compound; space group; experimental value; theory; remark; result
Zr6CuBi2; P-62m; -; r2SCAN; -; atomic volume 22.4 Å3/atom
NaCl-type ytterbium(II) sulfide; -; -; PBEsol; -; "fully quasi-harmonic average linear thermal expansivity at 300 K using the PBEsol functional 14.3 ppm/K; PBEsol thermal expansion mode cancellation ratio −α_neg/α_pos at 300 K 0.0 %"
YCoBC; P4/nmm; -; r2SCAN; -; "largest local moment 1.27 Bohr magnetons; μ_0M 0.00 T; Fermi-level spin polarization magnitude 0.0 %; magnetic energy difference ΔE = E_other − E_FM (lowest-energy other order) -14.4 meV per magnetic atom"
Pd4PtInP; P4/mmm; -; r2SCAN; -; "mass density 11.68 g/cm^3; energy relative to competing phases -1 meV/atom; cohesive energy per atom 4.57 eV/atom; D(E_F) 0.16 per eV per atom"
Cs2BaSiO4; P21/m; -; r2SCAN; -; magnetic moment per atom 0.00 μ_B/atom
tetragonal CABB; -; -; r²SCAN+rVV10; -; "mass density 4.99 g/cm^3; energy relative to competing phases -5 meV/atom; cohesive energy per atom 2.92 eV/atom"
Be4IBrF6; Cm; -; HSE06; -; computed band gap 5.94 eV
RbCu3Br4; R32; -; r²SCAN+rVV10; -; ΔH_f -0.75 eV/atom
K2NaInF6; Fm-3m; -; HSE06; without LO-TO splitting; ω_max(Γ) 528 cm⁻¹
Zn2SnGeN4; Pc; -; r2SCAN; -; computed minimum vertical gap between the valence and conduction bands 1.29 eV
LuYS3; Pnma; -; HSE06; -; computed band gap 1.52 eV
fergusonite LaNbO4; C2/c; static permittivity = 19.3 (ceramic, at microwave frequency); r2SCAN; -; static k value 23.7
Y7Ru2Rh4Cl2; I4/mmm; -; r²SCAN+rVV10; -; atomic volume 20.3 Å3/atom
Er3GaS6; Cmc21; -; r2SCAN; -; ΔH_f -2.01 eV/atom
K(NH3)2NH2; C2221; -; r²SCAN+D3; -; magnetic moment per atom 0.00 μ_B/atom
GeICl; Pnma; -; r²SCAN+rVV10; -; static k value 15.6